Simulation summary

Ta$_4$N$_3$ (I4/mmm), vacancy-ordered rock-salt structure by RPBE on r2SCAN geometries → ΔH$_f$ -0.75 eV per atom